DFT results

AgIn (P6/mmm, No. 191), Pb(Ag), 1 out of 18 / HSE / DOS within ~0.4 eV of E_F: 0.293 states/eV per atom
LaRhIn2 (Cmcm, No. 63), Fe(Rh), 1 out of 8 / HSE / DOS within ~0.4 eV of E_F: 0.348 states/eV per atom
B27 titanium monosilicide, Mg(Si), x_Mg = 25% / r²SCAN / DOS within ~0.4 eV of E_F: 0.635 states/eV per atom
W4C3 (I4/mmm, No. 139), P(C) (site 2 of 2), 1 out of 15 / HSE / DOS within ~0.4 eV of E_F: 0.333 states/eV per atom